{"compound": "2L PtS2 (antiparallel, AbC CbA)", "system": "under +2% biaxial strain, stacking listed bottom to top, anions in uppercase", "method": "HSE06-D3(BJ) on r2SCAN+rVV10 geometries", "remark": "not checked against measurements; sensitive to the layer spacing, which this method didn't relax", "ΔE vs. AbC AcB stacking [meV per unit cell]": 184.89}